Q: What does HSE06 ΔSCF on r²SCAN geometries give for an O atom (neighbours In at 2.12 Å (which has 5 O), In at 2.19 Å (6 O), In at 2.20 Å (6 O), In at 2.24 Å (6 O)) in a-InGaZnO (In:Ga:Zn = 2:1:1) (defect-free quenched configuration #8) (remark: not checked against measurements; a learned potential made the glass)?
A: The core-level O 1s binding-energy shift (relative to its element's mean in the defect-free film) is -0.19 eV.

Q: What does PBEsol (partly with r²SCAN force constants) + T-matrix and Boltzmann transport give for Sr on Ga's site in β-Ga2O3 (C2/m) (octahedral Ga site, charge -1, no free-carrier scattering, 1e20 defects/cm³, averaged over directions) (remark: the same calculation in r2SCAN missed its lab check on dopants that give free carriers; the defect's scattering is probably a little low)?
A: The lattice thermal conductivity at 300 K (with only the defect's force-constant change) is 13.0 W/(m K).